| Formula | Symmetry | Functional | Result |
|---|---|---|---|
| A-site-ordered perovskite NaCu₃Ru₄O₁₂ | - | r²SCAN+U | position of the reflectivity dip 550 nm; R at the reflectance dip 26 % |
| monoclinic Ba₇PdAg₄ | Cm, monoclinic | DFT-r2SCAN | electron occupation of the 5p subshell per barium atom 6.0; EF-referenced center of mass of the occupied Ba 5p partial DOS -14.50 eV; electron occupation of the 4d subshell per palladium atom 9.7; EF-referenced center of mass of the occupied Pd 4d partial DOS -2.89 eV; electron occupation of the 4d subshell per silver atom 9.9; EF-referenced center of mass of the occupied Ag 4d partial DOS -5.02 eV |